Simulation summary

With DFT (r2SCAN), we obtain for Rb₂CaPd₃F₁₂ (rubidium calcium palladium fluoride) (C2/m) a mean atomic volume of 16.7 A^3/atom.
Calculations on HfAuZn₂ intermetallic (Cmcm) with DFT (r2SCAN) yield an unscreened free-carrier plasma energy ħω_p of 4.15 eV, a lowest unscreened intraband plasma energy over electric-field directions of 3.28 eV, an energy of the lowest plasmon mode of 13.85 eV, a solar absorptance α_s (opaque) of 42 %, a T_lum (film thickness 10 nm) of 22 % and a width of the energy range where the principal components of Re ε differ in sign of 0.00 eV.
Calculations on CuInI₄ (copper indium iodide) (I4̄) with hybrid DFT (HSE06) yield a computed energy gap of 2.42 eV.
Calculations on SrGaTcO5 (C2/c) with DFT (r2SCAN) yield a net spin moment of 0.00 μB per atom.
Calculations on Na₄TcO₅ (sodium technetium oxide) (P1̄) with DFT (r2SCAN) yield an effective mass of holes at 5° to the b-axis of 29 m_e.
Calculations on Pd6Cu2In (C2/m) with DFT (r2SCAN) yield an indium 5p occupation number per atom of 2.1 and a barycentre of the filled part of the In 5p band referenced to the Fermi energy of -3.75 eV.
With r2SCAN+rVV10 shifted to the HSE06 gap, we obtain for C₈H₁₆LiNO (P1̄) a refractive index in the long-wavelength limit of 1.63, an electronic dielectric constant of 2.65, a RI at 589 nm of 1.66, a long-wavelength refractive-index anisotropy of 0.157, a 589 nm birefringence of 0.196 and an Abbe number of 25.
Calculations on Rb₃Np₃ZrSe₈ (rubidium neptunium zirconium selenide) (R3̄m) with r2SCAN+rVV10 yield a Zr–Se nearest-neighbor distance of 2.74 Å, a Np–Se nearest-neighbor distance of 2.92 Å and a Rb–Se nearest-neighbor distance of 3.41 Å.
With r2SCAN+rVV10, we obtain for Cs2RbH3 (P-3m1) an energy separation ΔE to the next valence band of 0.53 eV.
Calculations on La₅Ir₂AgIn₂ intermetallic (P4/mbm) with DFT (r2SCAN) yield an average net Bader charge per La atom of 1.30 e, an average net Bader charge per Ir atom of -1.79 e, an average net Bader charge per Ag atom of -1.29 e and an average net Bader charge per In atom of -0.81 e.
With DFT (r2SCAN), we obtain for La₆UO₁₂ (lanthanum uranium oxide) (R3̄) a basal-plane hole effective mass of 4.2 m_e and a m*_h,∥c of 29 m_e.
With r2SCAN shifted to the HSE06 gap, we obtain for PrBi2O4Br (P4/mmm) (remark: 4f levels left out) a computed absorption onset energy minus bandgap of 0.92 eV, a lowest photon energy with direct absorption coefficient α_dir ≥ 10 μm⁻¹ of 4.10 eV, an α_dir(589 nm) of 0.00 per μm and an ideal PCE at 0.5 μm absorber thickness (direct transitions only) of 3.2 %.
With r2SCAN+rVV10, we obtain for RbGaBr₃ (rubidium gallium bromide) (P2₁/c) a conduction-band density-of-states effective mass of 3.5 m_e, an effective density of states in the conduction band at 300 K of 1.7e+20 cm^-3, a CB1–CB2 separation of 0.00 eV, a hole effective mass of 5.5 m_e, a hole DOS mass m_dh of 5.8 m_e and a N_V (300 K) of 3.5e+20 cm^-3.
Calculations on the 121Sb nuclear gamma resonance (NGR) spectrum of NaSb (sodium antimonide) (P2₁/c) with r2SCAN+rVV10 yield a ⟨δ⟩ relative to InSb of -0.53 mm/s.
With DFT (r2SCAN), we obtain for VMnRuIr intermetallic (F4̄3m) a Fermi-level density of states of 0.27 per eV per atom.
Calculations on VRh₄Zn₃ intermetallic (Pmmm) with DFT (r2SCAN) yield a V–Rh nearest-neighbor distance of 2.49 Å and a Rh–Zn nearest-neighbor distance of 2.56 Å.